Computed values

Q: What does hybrid DFT (HSE06) give for a neutral La interstitial in La3Ag3In (P-1) (28-atom cell, from the pure elements) (remark: doubtful: it includes the strain energy of another functional's geometry)?
A: The E_form is 0.86 eV.

Q: What does DFT (r2SCAN) give for rhombohedral P3 S1 Zr4 (No. 166)?
A: The a-axis lattice constant is 3.732 Å and the c lattice constant is 36.91 Å.

Q: What does hybrid DFT (HSE06) give for triclinic C1 K1 N6 O2 (010) (No. 2) (t_film = 12.1 Å)?
A: The mean distance to the closest neighbouring atom is 1.433 Å, the film thickness (nucleus to nucleus) is 10.49 Å and the separation of the closest pair of atoms is 1.224 Å.

Q: What does DFT-PBEsol give for cubic Co1 Ni1 Sn1 Zr1 (110) (No. 216) (t_film = 8.8 Å)?
A: The surface energy is 1.59 J/m².

Q: What does OFR2 give for Pd_Pt in tetragonal Ca1 Ga6 Pt1 (No. 123) (1 of 4 replaced)?
A: The near-Fermi-level density of states (DOS, window half-width ≈ 0.4 eV) is 0.288 states/eV per atom.

Task: estimate the DFT (LDA) result for cubic ordered Li₂Te₀.₇₅S₀.₂₅ (No. 221).
Answer: hole effective mass m_h* harmonically averaged over directions 0.484 m_0

Task: estimate the PET-OMat-S+D3(BJ) (machine-learned potential) result for Cu-site vanadium (site 2 of 2) in kesterite Cu₂ZnGeTe₄ (1 of 8 replaced).
Answer: ΔE_sub 0.97 eV

Q: What does DFT (LDA) give for WZn6 (Fm-3m) (remark: doubtful)?
A: The near-Fermi-level density of states (DOS, window half-width ≈ 0.4 eV) is 0.553 states/eV per atom.

Task: estimate the DFT (r2SCAN) result for monoclinic Pb5 Sn1 Te6 (010) (No. 12) (t_film = 20.4 Å).
Answer: electron affinity (EA) 3.92 eV

Q: What does DFT-PBEsol give for Ni_Ir (site 1 of 3) in orthorhombic Ca2 Ge3 In1 Ir4 (No. 21) (1 of 12 replaced)?
A: The near-Fermi-level density of states (DOS, window half-width ≈ 0.4 eV) is 0.456 states/eV per atom.

Q: What does DFT-PBEsol give for neutral Va_V in tetragonal Cr1 Mo1 V2 (No. 123) (32 atoms per supercell)?
A: The near-Fermi-level density of states (DOS, window half-width ≈ 0.4 eV) is 0.931 states/eV per atom.

Task: estimate the hybrid DFT (HSE06) result for Se_Te (site 3 of 4) in rhombohedral Cd5 Te6 Zn1 (No. 146) (1 of 12 replaced).
Answer: calculated electronic gap between occupied and empty levels 1.585 eV

Q: What does PBEsol+DMFT give for an atomically thin sheet of monoclinic ordered Hf₀.₅Ti₀.₅Te₂ (No. 10) (thickness 1 layer)?
A: The largest paramagnetic-state d-shell local moment at long times is 0.139 μB, the largest instantaneous d-shell magnetic moment is 1.520 μB and the quasiparticle mass renormalization is 1.137.

Q: What does DFT-PBEsol give for tetragonal Br2 Cr1 (001) (No. 136) (t_film = 7.5 Å)?
A: The maximum spin magnetic moment on a single atom is 3.700 μB, the E_MAE (easy axis > 0) is 0.009 meV atom⁻¹, the E_MCA/A of the film (> 0 for easy axis) is 0.044 mJ/m² and the m_L (most magnetic element) is 0.009 μB.

Task: estimate the DFT (r2SCAN) result for tetragonal Co1 Mg2 Mn1 N2 Ni4 (No. 139) (remark: not the ground state).
Answer: formation energy -0.24 eV per atom

Q: What does DFT (r2SCAN) give for neutral In_Au (next to 1 Bi, 6 In and 1 Sn) in rhombohedral Au2 Bi1 In2 Sn1 (No. 160) (24 atoms per supercell, pure elements as reference)?
A: The E_form is 1.14 eV.